Simulation summary

intermediate in the aqueous cleavage of the Ge-O bond of Ge(OH)3-OH by HF with H3O⁺, 3 further explicit waters, etchant at 1 mol/L, its parts already together, associative path; at this point: adduct by B3LYP-D4/C-PCM → r(Ge–O_leaving) 1.989 angstrom, new-bond length d(Ge–F) 1.842 angstrom, ∠(new bond, bond to LG) 180 °
TS1 for H₃O⁺ acid hydrolysis of the Ge-O bond in Ge(SiH₃)₃-OH, a SiGe cluster model, in water, 3 further explicit waters, etchant at 1 mol/L, associative path; at this point: Ge-O forms and H transfer by B3LYP-D4/C-PCM → r(Ge–O_leaving) 1.919 angstrom, imaginary frequency magnitude 338 1/cm
the second intermediate in the aqueous cleavage of the Ge-O bond of Ge(OH)3-OGe(OH)3 (a cluster model of GeO2) by HF2⁻, 4 further explicit waters, etchant at 1 mol/L, associative path; at this point: adduct by B3LYP-D4/C-PCM → r(Ge–O_leaving) 1.995 angstrom, new-bond length d(Ge–F) 1.847 angstrom, ∠(new bond, bond to LG) 175 °
TS2 for Ge–O bond cleavage in Ge(OH)₃-OGe(OH)₃ (GeO₂ cluster model) by aqueous HF₂⁻, 2 further explicit waters, etchant at 1 mol/L, associative path; at this point: Ge-O breaks and H transfer by B3LYP-D4/C-PCM → r(Ge–O_leaving) 2.039 angstrom, imaginary frequency magnitude 161 1/cm
fourth transition state in the aqueous cleavage of the Ge-O bond of Ge(OH)₃-OGe(OH)₃ (a cluster model of GeO₂) by HF, 1 further explicit water, etchant at 1 mol/L, associative path; at this point: Ge-O breaks by B3LYP-D4/C-PCM → r(Ge–O_leaving) 2.639 angstrom, imaginary frequency magnitude 69 1/cm
intermediate for Ge-O bond breaking in aqueous HF etching of GeO₂ (cluster model Ge(OH)₃-OGe(OH)₃), no further explicit waters, etchant at 1 mol/L, associative path; at this point: adduct by B3LYP-D4/C-PCM → r(Ge–O_leaving) 1.785 angstrom, new-bond length d(Ge–F) 1.811 angstrom, ∠(new bond, bond to LG) 95 °
second saddle point on the aqueous H₂O₂ cleavage path of the Ge-O bond of Ge(OH)-OGeOH (cluster model of GeO) with the H₂O₂ O-O bond unbroken, 3 further explicit waters, etchant at 1 mol/L, associative path; at this point: 3 H transfers by B3LYP-D4/C-PCM → r(Ge–O_leaving) 1.957 angstrom, imaginary frequency magnitude 673 1/cm
the first transition state in the aqueous cleavage of the Ge-O bond of Ge(GeH3)(OH)2-OGeH3 (a cluster model of germanium's native oxide) by H3PO4, 3 further explicit waters, etchant at 1 mol/L, associative path; at this point: Ge-O forms and H transfer by B3LYP-D4/C-PCM → r(Ge–O_leaving) 1.844 angstrom, imaginary frequency magnitude 560 1/cm, forming Ge–O bond distance 3.017 angstrom, angle of the bond being formed to the leaving-group bond 164 °
third transition state in the aqueous cleavage of the Ge-O bond of Ge(OH)3-OSiH3 (a cluster model of SiGe's oxide) by HF, 2 further explicit waters, etchant at 1 mol/L, associative path; at this point: Ge-O breaks by B3LYP-D4/C-PCM → r(Ge–O_leaving) 2.611 angstrom, imaginary frequency magnitude 77 1/cm
TS2 for H₃O⁺-promoted hydrolytic cleavage of the Ge–O bond of Ge(SiH₃)₃–OH, a cluster model of SiGe, in water, 3 further explicit waters, etchant at 1 mol/L, associative path; at this point: Ge-O breaks and H transfer by B3LYP-D4/C-PCM → r(Ge–O_leaving) 2.731 angstrom, imaginary frequency magnitude 478 1/cm